First-principles data

With r2SCAN, we obtain for InNi₄Tm in F-43m a states at the Fermi level of 0.74 per eV per atom.

Calculations on CuLa₃Zn₃ in Imm2 with r2SCAN yield a states at the Fermi level of 0.89 per eV per atom.

With r2SCAN, we obtain for CrFe₂Rh₂ in C2/c a states at the Fermi level of 0.65 per eV per atom.

With r2SCAN, we obtain for BiNb₁₂Sn₃ in Pmmm a states at the Fermi level of 1.31 per eV per atom.

Calculations on N₃OZr₄ in Cmmm with r2SCAN yield a states at the Fermi level of 0.34 per eV per atom.

Calculations on AlCa₂Pt₄Sn₃ in P-4m2 with r2SCAN yield a states at the Fermi level of 0.47 per eV per atom.

With r2SCAN, we obtain for Ag₃Au₂In in C2/c a states at the Fermi level of 0.30 per eV per atom.

Calculations on Ba₄LaMg₅ in P4/mmm with r2SCAN yield a states at the Fermi level of 0.78 per eV per atom.

Calculations on AuIrTi₆ in Pm-3 with r2SCAN yield a states at the Fermi level of 0.73 per eV per atom.

Calculations on AlCu₂Pt in F-43m with r2SCAN yield a states at the Fermi level of 0.30 per eV per atom.

With r2SCAN, we obtain for Cu4Ag3 in I4/mmm a states at the Fermi level of 0.29 per eV per atom.

With r2SCAN, we obtain for Sr2MgPd3Sb4 in P-4m2 a states at the Fermi level of 0.36 per eV per atom.